1. cubic BN (F-43m) with Ge/(Ge+N) = 1.56% (1.3×10²¹ cm⁻³), periodically repeated neutral impurity with 3m point symmetry, at the pure host's r2SCAN lattice constants, SOC not included: LAK on r²SCAN geometries (remark: not checked against measurements; another form is close in energy, and other methods may prefer it) calculated mean energy of the second-lowest majority-spin in-gap impurity band relative to the VBM 1.79 eV, calculated bottom of the second-lowest majority-spin impurity band in the gap above the valence band edge 1.65 eV, calculated upper edge of the second-lowest majority-channel impurity band within the gap, above the valence-band edge 1.99 eV, band filling of the second-lowest majority-channel impurity band inside the gap 100 %, fraction of the second-lowest majority-spin impurity band in the gap localized on Ge 34 %, neighbor-atom character around Ge of the second-lowest in-gap impurity band in the majority-spin channel 27 %
2. Mo_Ge-doped rutile-type GeO₂ (P42/mnm) at 2.08% Ge-site occupancy (7.5×10^20 cm^-3), non-SOC calculation, ordered array of neutral impurities, host at its undoped r2SCAN lattice constants: TASK on r²SCAN geometries (remark: not checked against measurements) calculated mean energy of the second-lowest majority-spin in-gap impurity band relative to the VBM 2.25 eV, calculated bottom of the second-lowest majority-spin impurity band in the gap above the valence band edge 2.25 eV, calculated upper edge of the second-lowest majority-channel impurity band within the gap, above the valence-band edge 2.26 eV, band filling of the second-lowest majority-channel impurity band inside the gap 100 %, fraction of the second-lowest majority-spin impurity band in the gap localized on Mo 71 %, neighbor-atom character around Mo of the second-lowest in-gap impurity band in the majority-spin channel 21 %